Calculated properties

compound  functional  remark  d(Mg)_min at the bottom of the step [Å]  Hirshfeld spin moment, absolute value, at the step's foot [μB]
lone Ru adatom on stepped Mg(0001) at the B step (triangular microfacet)  r²SCAN+rVV10  the adatom is metastable, as it's lower once it enters or rearranges the surface; functionals disagree on its spin  2.51  1.03